{"formula": "Ca5Bi3", "sg": "P63/mcm", "xc": "r2SCAN+rVV10", "formation energy per atom [eV/atom]": -1.04}
{"formula": "hexagonal MoBa3S6", "sg": "P6_3/mmc", "xc": "r2SCAN", "formation energy per atom [eV/atom]": -1.47}
{"formula": "tetragonal GaCuGe2P4", "sg": "P-42c", "case": "spin-restricted", "xc": "r2SCAN+rVV10", "formation energy per atom [eV/atom]": -0.24}
{"formula": "orthorhombic WNbZrN5", "sg": "Pnma", "xc": "r2SCAN", "formation energy per atom [eV/atom]": -0.99}
{"formula": "NiAl3O4(OH)4", "sg": "Pmn21", "xc": "r2SCAN+U", "formation energy per atom [eV/atom]": -2.17}
{"formula": "orthorhombic NiCa4O5", "sg": "Imm2", "xc": "r2SCAN+U", "formation energy per atom [eV/atom]": -2.82}
{"formula": "HfSn3O5", "sg": "Pca21", "xc": "r2SCAN+rVV10", "formation energy per atom [eV/atom]": -2.22}
{"formula": "orthorhombic SnZrBi2S6", "sg": "Pmn2_1", "case": "spin-restricted", "xc": "r2SCAN+rVV10", "formation energy per atom [eV/atom]": -0.85}